Compound  Space group  Case  measured  Method  Remark  Ionization energy [eV]
Zn3SeTe2  Cc  (010) surface, 12.6 Å film  -  GAM  -  5.22
Mo2Te3Se  -  sheet  -  WC  doubtful  4.93
CuBaAs(110) surface  I4₁md, tetragonal  9.4 Å thick film  -  rev-vdW-DF2  -  3.52
VMgI₄  -  2D sheet  -  HSEsol  -  6.38
SbSe₂  -  2D sheet  -  mBEEF  -  5.46
ZnCd₂MgSe₄(11-20) surface  P3m1, trigonal  6.3 Å thick film  -  HISS  -  6.78
ZrTl₂Se₃(010) surface  P2₁/m, monoclinic  4.0 Å thick film  -  r2SCAN+rVV10  -  5.74
cuprite Cu₂O(311) surface  -  7.6 Å thick film  Cu2O (Pn-3m): ionisation energy 5.15 eV (photoemission threshold)  r2SCAN  -  5.27